Calculated properties

- orthorhombic CrAu5 (Cmmm), ε_biax = -2.25% in the (001) plane, all other strains zero: HSEsol net moment 0.00 μB per atom
- cubic VCo2Zn (Fm-3m): vdW-DF-cx net moment 0.25 μB per atom
- AuNiO2 (R-3m): BEEF-vdW net moment 0.25 μB per atom
- Zr6Cr3CuIr2 (Cmmm): DFT (r2SCAN) net moment 0.33 μB per atom
- orthorhombic manganese diantimonide (Pnnm): hybrid DFT (HSE06) (remark: doubtful: it relaxed to a cell whose proportions differ from the given one's by over 8%) net moment 1.53 μB per atom
- tetragonal Ba2CaRuSe6 (I4/m): DFT (LDA) net moment 0.00 μB per atom
- trigonal LiSrCuF6 (P312), +2.25% uniaxial deformation along [1-100], cell otherwise fixed: DFT-PBEsol net moment 0.22 μB per atom
- B2 CoFe (Pm-3m), -2% biaxial strain in the (111) plane: DFT-PBEsol net moment 2.23 μB per atom [lab value: unstrained CoFe (ordered CsCl type, Pm-3m): saturation moment per atom 2.5 μB (298 K, atomically ordered, approximate value)]
- cubic FePd7 (Fm-3m): r²SCAN+rVV10 net moment 0.75 μB per atom
- monoclinic Ag2Pd2Ni (P2/m): DFT-PBEsol net moment 0.14 μB per atom
- BaMnGe (P4/nmm), -1% biaxial strain in the (100) plane: r²SCAN+rVV10 net moment 1.34 μB per atom
- rhombohedral CsNdSe2 (R-3m): hybrid DFT (HSE06) net moment 0.75 μB per atom